Computed values

## barium cobalt germanide (BaCo$_2$Ge$_2$) [I4/mmm, No. 139]
r2SCAN results
bulk modulus: 58 GPa

## Cs$_2$Pd$_2$Hg intermetallic [Immm, No. 71], (100) face, slab: large
r2SCAN results
r²SCAN adsorption energy of O: 0.33 eV

## USc2Ni9 [R-3m]
r2SCAN results
√⟨v_F²⟩: 1.77 10⁵ m/s
plasma energy along the a direction: 2.32 eV
plasma energy along the b direction: 2.32 eV
plasma frequency along the c axis: 2.37 eV

## Pd$_2$SbPo [P$\bar{6}$m2, No. 187]
r2SCAN+rVV10 results
density: 10.32 g/cm^3
cohesion energy: 3.88 eV/atom
D(E$_F$): 0.46 per eV per atom

## ordered CdTe$_{0.75}$Se$_{0.25}$ [Pmm2, No. 25]
G0W0@r2SCAN (with r2SCAN's spin-orbit coupling added) results
theoretical direct QP gap minus fundamental QP gap (G_0W_0, SOC included): 0.00 eV

## In$_2$TeS$_4$ [P4$_2$/mcm, No. 132]
r2SCAN results
magnetization M: 0.00 μB/atom

## RbHCl$_2$ (112) [I4/mcm, No. 140]
r2SCAN+rVV10 results
remark: about 0.4 eV more on a face of like energy
semi-local DFT electron affinity (EA): 0.84 eV
ionization energy (IE) calculated with a semilocal XC functional: 7.01 eV

## zirconium silicide (Zr$_3$Si) [P4$_2$/n, No. 86], (210) face
r2SCAN+rVV10 results
γ$_{surf}$: 2.17 J/m2

## BaCaNdBiO$_6$ [P$\bar{1}$, No. 2]
r2SCAN results
density: 6.61 g/cm^3
energy above the lowest-energy combination of other phases: 54 meV atom⁻¹

## ilmenite LiNbO$_3$, P$_{i}$ center
r2SCAN results
binding energy of a single interstitial P atom: -4.04 eV
effective volume of one added phosphorus atom: 28.3 Å3
ΔM$_{tot}$ of the cell on adding one P atom: 1 μB

## iron tin silicide (Fe$_3$SnSi) [R$\bar{3}$m, No. 166]
r2SCAN results
formation energy per atom: -0.05 eV/atom

## MgHgSeS [R3m], interstitial F
a hydrogen-like model (on r2SCAN+rVV10's band mass) results
remark: a hydrogen-like estimate
acceptor ionization energy: 0.06 eV
distance of the deepest charge transition level from the closer band edge: 0.06 eV